Simulation summary

GeSc2Te4 (space group I-4m2)
functional: DFT (LDA)
theoretical smallest valence-to-conduction band gap at the same k-point: 0.150 eV

Sc2HfN3 (space group P-3m1), P substituting for N (next to 3 Hf and 3 Sc), 1 in 12
functional: HSEsol
density of states within about 0.4 eV of the Fermi energy: 0.147 states/eV per atom

Sr2NiGe (11-20) (space group R3m), 4.2 Å thick
functional: DFT-r2SCAN
nearest-neighbor distance averaged over all atoms: 2.590 Å
separation of the film's two opposite outermost atomic planes: 2.404 Å
smallest interatomic separation: 2.287 Å

In2Al4N3P3 (space group P1), neutral V_Al (site 1 of 4), simulation box of 24 atoms
functional: DFT (LDA)
density of states within about 0.4 eV of the Fermi energy: 0.132 states/eV per atom

Cs2InCl5 (space group I4mm), Cd_In, 1 out of 4
functional: DFT (LDA)
remark: doubtful
net spin magnetisation per cell: 0.499 μ_B
largest local spin magnetic moment μ_spin: 0.072 μ_B

tetradymite Bi2Te2S, P_Te, 1 out of 14
functional: r2SCAN+D4
substitutional energy: 1.6 eV

CsAsF4 (space group C2), (100) surface, 7.6 Å film
functional: DFT-HSE06
VBM depth below vacuum: 7.7 eV

ordered CaGa0.5Al0.5 (space group Cmcm), Pb_Ga, 1 out of 8
functional: DFT-PBEsol
substitutional energy: 0.1 eV

Ba2LaTaO6 (space group R-3), Lu substituting for Ta, 1 in 4
functional: DFT-HSE06
theoretical widest band gap in the vicinity of the Fermi level: 4.061 eV
theoretical occupied-unoccupied gap: 0.000 eV
largest local spin magnetic moment μ_spin: 0.283 μ_B

TaCu5 (101) (space group P4/mmm), 10.5 Å thick
functional: MACE-MPA-0 (machine-learned potential)
γ_surf: 1.6 J m-2

Ag3Zn3Al (space group P63/m), (0001) surface, 6.7 Å film
functional: DFT-PBEsol
work function φ: 4.7 eV

Ta2N (space group P-31m)
functional: r2SCAN+SOC
density of states within about 0.4 eV of the Fermi energy: 0.344 states/eV per atom